Computed values

| Compound | Symmetry | Method | Result |
|---|---|---|---|
| La3Sb | No. 221 | r2SCAN+rVV10 | interband part of Im ε(ω) at a photon energy of 3 eV 9.6; interband part of Im ε(ω) at a photon energy of 5 eV 7.5 |
| PaFe4P12 | No. 204 | DFT (r2SCAN) | number of electrons in occupied 6d states per Pa atom 2.9; occupied Pa 6d band center relative to the valence band maximum -6.12 eV; number of electrons in occupied 5f states per Pa atom 2.1; occupied Pa 5f band center relative to the valence band maximum -1.67 eV; number of electrons in occupied 3d states per Fe atom 7.1; occupied Fe 3d band center relative to the valence band maximum -2.46 eV |
| K2YSbSe4 | No. 10 | r2SCAN+rVV10 | electron mass parallel to the b-axis 0.19 m_0; electron effective mass at 8° from the a axis 0.45 m_0; electron effective mass at 8° from c* 1.3 m_0 |
| LiNpVO6 | P-1 | r2SCAN+U | Np spin moment magnitude (with SOC) 0.74 μ_B; total spin moment (SOC included) 0.93 μB per formula unit |